1. NbPd14Ag [P4/mmm]: r2SCAN meta-GGA density of states N(E) averaged over approximately EF ± 0.4 eV 1.015 states/eV per atom
2. Hf5CoZn4(1 1 0) [No. 123], 6.8 Å film: r2SCAN meta-GGA E_vac − EF 4.34 eV
3. Ti4FePd3 [P4/mmm], (110) surface, 6.0 Å film: DFT (PBEsol) calculated band-gap energy 0.00 eV
4. HfTiTaPd [No. 99]: HSEsol density of states N(E) averaged over approximately EF ± 0.4 eV 0.696 states/eV per atom
5. ordered ScTe0.5S0.5 [No. 194], neutral vacant Sc site, 32-atom cell: HSE12s density of states N(E) averaged over approximately EF ± 0.4 eV 0.329 states/eV per atom
6. Ba2Pt5Au5 [No. 47], Hg on the Au site (next to 2 Au and 4 Pt), 20% Hg: r2SCAN meta-GGA density of states N(E) averaged over approximately EF ± 0.4 eV 0.380 states/eV per atom
7. Sc3S4 [No. 65], Bi on the Sc site (site 2 of 2), 1 in 12: DFT-LDA (remark: doubtful: it includes the strain energy of another functional's geometry) substitution energy E_sub 5.64 eV
8. Zr6PdTe2 [P-62m], (10-10) surface, 13.3 Å film: r2SCAN meta-GGA ⟨dNN⟩ 2.845 Å, film thickness measured between the outermost atomic centers 11.55 Å, separation of the closest pair of atoms 2.634 Å
9. Y6RuGa2 [No. 157], neutral Ru-on-Y antisite (12-fold site), 27-atom cell: HSEsol (remark: doubtful: the average over energy may be far from the value at the Fermi level itself, and can even change the other way) density of states N(E) averaged over approximately EF ± 0.4 eV 0.615 states/eV per atom
10. CsO(1 1 0) [No. 64], 10.6 Å film: HSE06 hybrid DFT calculated minimum direct band gap 2.027 eV
11. Hf4MoPd [P4/mmm], (110) surface, 11.7 Å film: r2SCAN+D3(BJ) density of states N(E) averaged over approximately EF ± 0.2 eV 1.103 states/eV per atom
12. TlLaInCuCl6 [No. 146]: DFT (PBEsol) (remark: doubtful: the cell and its end members may not have kept one structure) formation energy referenced to the R3 phases of TlLaIn2Cl6 and TlLaCu2Cl6 42.18 meV atom⁻¹
13. GaAl7P7As [No. 8]: DFT (PBEsol) E_form -0.54 eV per atom
14. HfPd2Ag [No. 123], neutral vacant Ag site, 32-atom cell: DFT (PBEsol) density of states N(E) averaged over approximately EF ± 0.4 eV 0.361 states/eV per atom
15. MnFeNiGa [No. 216]: HSE06 hybrid DFT (remark: doubtful) volume per atom 13.1 Å3/atom
16. La4Pd2Sn5(1 1 0) [No. 12], 12.9 Å film: r2SCAN+SOC (remark: doubtful: it includes the strain energy of another functional's geometry) surface energy per unit area 1.10 J/m²
17. Zr2Sn3Se10 [No. 12], two-dimensional crystal, 1 layer: rVV10 cleavage energy 0.38 J/m²
18. ordered Sr0.5Ca0.5O [No. 123]: DFT (PBEsol) volume per atom 15.3 Å3/atom
19. VSnO4 [Cmmm]: HISS Debye temperature ΘD from the average sound velocity 706.3 K
20. InAl2NAs2(11-20) [No. 156], 5.8 Å film: HSE06 hybrid DFT E_vac − E_CBM 4.16 eV
21. ordered GaP0.5Sb0.5 [No. 122], As on the P site, 1 in 10: DFT (PBEsol) substitution energy E_sub 0.14 eV
22. Cu7Al(11-20) [No. 166], 3.9 Å film: r2SCAN meta-GGA ⟨dNN⟩ 2.440 Å, film thickness measured between the outermost atomic centers 3.079 Å, separation of the closest pair of atoms 2.361 Å
23. AgP3O8(1 1 0) [No. 12], 4.1 Å film: mBEEF E_vac − E_CBM 3.72 eV
24. VPt4Pd2(1 0 0) [No. 12], 8.6 Å film: rMS-RPBEl E_vac − EF 4.68 eV